compound & symmetry & system & method & remark & result \\
\hline
the aqueous cleavage of the Si-O bond of Si(OSiH3)2(OH)-OSiH3 (a cluster model of SiO2) by water (helped by F⁻) & - & 3 further explicit waters, etchant at 1 mol/L, associative path & PBE0-D3(BJ)/SMD//B3LYP-D4 & this method missed its lab check & overall free-energy barrier ΔG‡ (25 °C, largest climb from the reactants or any earlier minimum) 70.8 kJ mol⁻¹; per-bond log10 TST rate (rate in s⁻¹) for 1 M etchant at T = 25 °C 0.4 \\
hexagonal Ru & P6$_{3}$/mmc & pair of substitutional aluminum (replacing ruthenium) and interstitial hydrogen atoms, 96-site supercell, 3.54 Å apart, sharing 2 host neighbours, H beside 6 Ru & DFT (r2SCAN) & not checked against measurements & E$_{b}$ (positive if bound) 0.019 eV \\
H at an interstitial site in amorphous In-Ga-Zn oxide (In:Ga:Zn = 5:1:3 at. ratio) & - & mean over samples & DD-PBE0 + transition-state theory with r²SCAN prefactors & a learned potential made the glass; the activation energy is too high, to judge by measurements & log10 defect diffusivity (cm²/s), 100 °C, E$_{F}$ at conduction band minimum, trapping at q = -1 -19.9; log10 defect diffusivity (cm²/s), 200 °C, E$_{F}$ at conduction band minimum, trapping at q = -1 -15.9; log10 defect diffusivity (cm²/s), 300 °C, E$_{F}$ at conduction band minimum, trapping at q = -1 -13.3; log10 defect diffusivity (cm²/s), 400 °C, E$_{F}$ at conduction band minimum, trapping at q = -1 -11.5 \\
CaF2 & Fm-3m & interstitial Ta & DFT (r2SCAN) & the spin is unsure; a lower state may be missing & number of unpaired electrons in the +5 charge state 0.0; number of unpaired electrons in the +4 charge state 1; number of unpaired electrons in the +3 charge state 2; number of unpaired electrons in the +2 charge state 1; number of unpaired electrons in the +1 charge state 0.0; number of unpaired electrons in the 0 charge state 3 \\
amorphous In-Ga-Zn oxide (In:Ga:Zn = 3:1:2) & - & O atom (neighbours Ga at 1.86 Å (which has 4 O), Zn at 2.06 Å (4 O), In at 2.12 Å (3 O), In at 2.38 Å (6 O); 4.01 Å from the defect) at an O vacancy holding one H (charge 0; as H on metal; the missing O was bonded to 3 In; nearest metals In at 2.0 Å, In at 2.2 Å, In at 2.4 Å, Zn at 3.4 Å and Zn at 3.5 Å) & LAK on r²SCAN geometries & not checked against measurements; a learned potential made the glass; it may ionize in a larger cell; this form is never the stable one in HSE06 & A$_{iso}$(¹⁷O) -108 MHz; ¹⁷O hyperfine principal value (smallest in magnitude) -98.0 MHz; ¹⁷O hyperfine coupling A$_{yy}$ (intermediate-magnitude principal value) -98.0 MHz; principal value of A(¹⁷O) with the largest magnitude -128 MHz \\
elementary step CH$_{3}$C* → CH$_{2}$C* + H* on Si-terminated MoSi$_{2}$(10$\bar{1}$1) (hexagonal phase) & - & - & harmonic transition-state theory on rev-vdW-DF2 & this method missed its lab check on barriers & log₁₀ of the forward rate constant k$_{f}$ (s⁻¹) at 200 °C 9.4; log₁₀ of the forward rate constant k$_{f}$ (s⁻¹) at 300 °C 9.9; log₁₀ of the forward rate constant k$_{f}$ (s⁻¹) at 400 °C 10.3; base-10 logarithm of the per-site reverse rate constant in s⁻¹ at 300 °C and unit coverages 8.2 \\
pseudomorphic Fe overlayer on Ag(110) & - & - & r²SCAN+rVV10 & this method missed its lab check on wetting; two layers have merged into one denser, buckled layer & layer 2 addition energy per atom, relative to the equilibrium bulk metal 0.54 eV; layer 3 addition energy per atom, relative to the equilibrium bulk metal -0.17 eV \\
DyAlO$_{3}$ in its perovskite form & - & stress-free, space group Pnma, pseudocubic axes a ≤ b ≤ c & PBEsol on r²SCAN+rVV10 geometries & this method missed its lab check & optical dielectric constant ε$_{opt}$ (E ∥ a) 4.11; high-frequency relative permittivity ε$_{∞}$ in the b direction 4.23; optical dielectric constant along the c axis 4.23 \\